First-principles data

a-SiO2 slab carrying 1.4 free OH per nm² of surface, etch step (*O)3Si(OH) + H2O(g) → (*O)2Si(OH)2 + *OH (H2O breaking the Si-O back bond, with a neighbouring group of the surface as the proton's relay), initial d(Si-O) = 1.62, 1.64, 1.64, 1.66 Å at the reacting Si, 1.64 Å bond broken, cell area 1.45 nm² by r2SCAN+rVV10 (remark: one patch of a glass that a learned potential made; one site of one small amorphous model; other bonds change too; the surface is metastable, as it has a lower form) → ΔZPE‡ (relative to the adsorbed state) -0.08 eV, transition-state ZPVE relative to that of the separated reactants 0.06 eV, ΔZPE_rxn (separated reactants → product) 0.13 eV